Q: What does DFT-PBE give for the (100) surface of CdMnS2 (space group Pmn21) (8.2 Å film)?
A: The IP is 5.00 eV.

Task: estimate the hybrid DFT (HSE06) result for the neutral selenium vacancy in a sheet of WSeTe (cell size N_atoms = 36).
Answer: IP 5.17 eV

Task: estimate the LAK result for the (110) surface plane of B3 TiC (8.3 Å thick film).
Answer: IP 3.65 eV

Q: What does DFT-PBEsol give for the (110) surface plane of gamma-CuBr (15.8 Å thick film) (remark: doubtful: the cells may differ in a second way, such as a distortion that only some of them made, so their differences needn't come from the stated change)?
A: The IP is 5.10 eV.

Q: What does DFT (LDA) give for the (11-20) surface plane of rhombohedral Ga5P3As2 (space group No. 160) (3.9 Å thick film)?
A: The IP is 5.52 eV.

Q: What does vdW-DF2 give for a 2D sheet of orthorhombic Nb2S5 (niobium sulfide) (space group No. 59) (2-layer)?
A: The IP is 6.59 eV.

Task: estimate the DFT-PBEsol result for the (100) surface plane of orthorhombic SnSiGe2 (space group No. 31) (4.1 Å thick hydrogen-passivated film).
Answer: IP 4.92 eV

Q: What does DFT (LDA) give for a 2D sheet of rhombohedral CdCl2 (cadmium chloride) (space group No. 166) (3-layer)?
A: The IP is 8.27 eV.

Q: What does HSE06@PBE give for a 2D sheet of monoclinic SnGeBi4Te8 (space group No. 12) (number of layers: 1)?
A: The IP is 5.12 eV.

Task: estimate the DFT-PBE result for the (010) surface plane of orthorhombic AlNbO4 (aluminum niobium oxide) (space group No. 65) (9.7 Å thick film).
Answer: IP 7.17 eV

Task: estimate the hybrid DFT (HSE06) result for the (10-10) surface of wurtzite CuI (space group P63mc) (14.5 Å film).
Answer: IP 5.52 eV
In the lab, CuI (F-43m) shows an ionisation energy of 6 eV (photoemission threshold).

Q: What does HSE06@PBE give for a 2D sheet of monoclinic SrPbBr2I2 (space group No. 12) (number of layers: 1)?
A: The IP is 7.14 eV.

Task: estimate the hybrid DFT (HSE06) result for a 2D sheet of Bi2AsSb3Se4Te5 (remark: doubtful).
Answer: IP 5.21 eV

Q: What does PBE+D3(BJ) give for the (100) surface plane of tetragonal K2MgCl4 (potassium magnesium chloride) (space group No. 139) (7.4 Å thick film)?
A: The IP is 6.07 eV.

Task: estimate the DFT-PBE result for a 2D sheet of SrBi2O4 (strontium bismuth oxide).
Answer: IP 4.77 eV

Q: What does DFT-PBEsol give for the (010) surface plane of orthorhombic Hg2Zn3S4Se (space group No. 44) (7.9 Å thick film)?
A: The IP is 5.35 eV.

Task: estimate the DFT (r2SCAN) result for the (100) surface plane of tetragonal GaNbO4 (gallium niobium oxide) (space group No. 119) (7.6 Å thick film).
Answer: IP 7.44 eV

Task: estimate the DFT-PBEsol result for the (100) surface plane of orthorhombic HfZrO4 (hafnium zirconium oxide) (space group No. 59) (3.6 Å thick film).
Answer: IP 6.14 eV

Task: estimate the DFT (LDA) result for a 2D sheet of rhombohedral Sb2Se2Te (space group No. 160) (2-layer) (remark: doubtful).
Answer: IP 4.88 eV

Q: What does WC give for a sheet of BiBr3?
A: The IP is 7.25 eV.

Task: estimate the DFT-PBEsol result for the (010) surface plane of monoclinic AlB2N3 (space group No. 9) (4.0 Å thick film).
Answer: IP 5.89 eV

Task: estimate the hybrid DFT (HSE06) result for a sheet of Ge4H (with F for the outermost H).
Answer: IP 7.41 eV

Task: estimate the hybrid DFT (HSE06) result for antimony on the germanium site in a sheet of GeTiO3 (Sb doping level: 25%) (remark: doubtful).
Answer: IP 4.04 eV

Q: What does revPBE give for a 2D sheet of HfSe2 (hafnium selenide)?
A: The IP is 5.38 eV.

Q: What does DFT (LDA) give for the (11-20) surface of wurtzite MgSe (space group P63mc) (8.4 Å film)?
A: The IP is 6.53 eV.

Q: What does DFT-PBEsol give for the (100) surface of HgSO4 (space group Pmn21) (13.1 Å film)?
A: The IP is 7.56 eV.

Task: estimate the DFT-PBEsol result for the (11-20) surface plane of trigonal SnSi2Ge3 (space group No. 156) (4.1 Å thick hydrogen-passivated film).
Answer: IP 4.96 eV

Task: estimate the DFT-PBE result for arsenic on the selenium site in a sheet of GaSe (gallium selenide) (site fraction 1/18).
Answer: IP 5.54 eV

Task: estimate the DFT-PBE result for the (100) surface plane of monoclinic In2S2Se (space group No. 5) (19.8 Å thick film).
Answer: IP 5.93 eV

Q: What does DFT-PBE give for the (11-20) surface plane of rhombohedral InGaMgO4 (indium gallium magnesium oxide) (space group No. 160) (6.8 Å thick film)?
A: The IP is 6.06 eV.

Task: estimate the PBE+D3(BJ) result for a 2D sheet of monoclinic ZrSnS4 (zirconium tin sulfide) (space group No. 10) (2-layer).
Answer: IP 6.55 eV

Q: What does DFT (r2SCAN) give for a 2D sheet of Hf2ZrSe2S4?
A: The IP is 6.18 eV.